Simulation summary

compound; functional; remark; thermochemical threshold energy at 0 K [eV]
the gas-phase dissociative electron attachment e⁻ + Zr(OMe)4(CO) → Zr(OMe)3(CO)⁻ + OCH3; r2SCAN-D4//ωB97X-D3(BJ); not checked against measurements; 2.92
dissociative electron ionization of gaseous Sb(CF3)3 to CF3, rearranged Sb(CF3)2⁺ and 2e⁻; r2SCAN-D4//ωB97X-D3(BJ); not checked against measurements; 10.75
I-loss channel forming BH2⁻ in DEA to gaseous BH2I; B2GP-PLYP-D3(BJ)//ωB97X-D3(BJ); "not checked against measurements; a ground state's spin is unsure"; 3.48
dissociative ionization of gaseous W(CO)2(NO) to W(CO)(NO)⁺ + CO + 2e⁻ by electron impact; CCSD(T)//ωB97X-D3(BJ); "not checked against measurements; some of this molecule's thresholds have a large triples correction; a ground state's spin is unsure"; 9.30
the gas-phase dissociative ionization e⁻ + ReBr4 → ReBr3⁺ + Br + 2 e⁻; PBE0-D3(BJ)//ωB97X-D3(BJ); not checked against measurements; 10.68
electron-attachment-induced cleavage of vapor-phase TaCl2 into neutral TaCl and the atomic chlorine anion; B2GP-PLYP-D3(BJ)//ωB97X-D3(BJ); "not checked against measurements; includes a large, rough spin-orbit shift; a ground state's spin is unsure; spin-contaminated"; 1.64
electron-attachment-induced cleavage of vapor-phase IrBr(CO) into neutral Ir(CO) and the atomic bromine anion; PBE0-D3(BJ)//ωB97X-D3(BJ); not checked against measurements; -0.28
electron-attachment-induced cleavage of vapor-phase OF2 into neutral OF and the atomic fluorine anion; CCSD(T)//ωB97X-D3(BJ); not checked against measurements; -1.72